With DFT (r2SCAN), we obtain for FeNi5B4 (space group C2/m) (remark: doubtful: it includes the strain energy of another functional's geometry) a ΔHf of -0.16 eV/atom. Calculations on a neutral He interstitial in Cs2LiMnH6 (space group P-3) (30-atom cell) with DFT-PBEsol yield a calculated maximum gap around the Fermi energy of 1.043 eV and a calculated E_gap (HOMO-LUMO) of 0.161 eV. With DFT-PBEsol, we obtain for strontium at the lanthanum position in Mg2LaAg (space group F-43m) (1 out of 8) an electronic DOS in a window of about ±0.4 eV centered on the Fermi energy of 0.616 states/eV per atom. With DFT (r2SCAN), we obtain for the neutral indium vacancy (site 2 of 3) in In3Ga4P6As (space group Cm) (28-site supercell) a mean outward relaxation of the nearest neighbours around the defect of -0.224 Å and a largest displacement of a host atom of 0.245 Å. With AM05, we obtain for Cr3Ni3C2N2 (space group Cm) a net magnetization of 0.01 μB/atom. Calculations on a neutral manganese antisite on the calcium site in a sheet of Ca2MnI6 (36-site supercell) with DFT (r2SCAN) yield an EA of 3.56 eV. Calculations on the (1 1 0) face of HfAu2Zn (space group Fm-3m) (4.6 Å thin film) with PET-OMat-S (machine-learned potential) yield a surface formation energy of 1.05 J/m². Calculations on a neutral carbon antisite on the gallium site (next to 6 Ga and 6 Mo) in VMo3Ga2C2 (space group P3m1) (relative to the pure elements, supercell of 32 atoms) with PET-OMat-S (machine-learned potential) yield a ΔEf of 3.49 eV. With hybrid DFT (HSE06), we obtain for the neutral indium vacancy (site 1 of 4) in In4GaAlSb6 (space group P3m1) (relative to the pure elements, supercell of 36 atoms) (remark: doubtful: it includes the strain energy of another functional's geometry) a ΔEf of 3.07 eV. With SevenNet-0 (machine-learned potential), we obtain for Pt substituting for Ag (site 4 of 5) in Ag5Al7 (space group Pm) (1 in 10) a substitution energy of -2.20 eV. With DFT (r2SCAN), we obtain for ordered Sn0.3Ge0.3Si0.4 (space group Cm) a unit cell dimension a of 13.69 Å, a b-axis length of 4.126 Å and a lattice parameter c of 10.11 Å. Calculations on a neutral phosphorus antisite on the tin site in BaPd4SnP2 (space group P4/mmm) (relative to the pure elements, supercell of 32 atoms) with r2SCAN+SOC (remark: doubtful: it includes the strain energy of another functional's geometry) yield a ΔEf of 0.47 eV. Calculations on PdAsO4 (space group I41md) with PBEsol+DMFT yield a largest local d moment surviving at long times in the paramagnet of 0.453 μB, a largest instantaneous d-electron local moment of 1.209 μB and a quasiparticle mass renormalisation of 1.729. With LAK, we obtain for a neutral native carbon interstitial in SnSi6C7 (space group R3) (28-site supercell) a net spin magnetisation per cell of 2 μB and a maximum atom-resolved spin moment of 0.402 μB. With DFT-PBEsol, we obtain for SrPdAuSn2 (space group P4/nmm) a calculated energy band gap of 0.00 eV. With r2SCAN+rVV10, we obtain for the neutral strontium vacancy (site 1 of 2) in Sr3HfNb2O9 (space group P4/mmm) (relative to the pure elements, supercell of 30 atoms) a ΔEf of 2.77 eV.